r2SCAN predicts that Tc2PH [P63/mmc] has a formation energy from the elements of -0.3 eV/atom.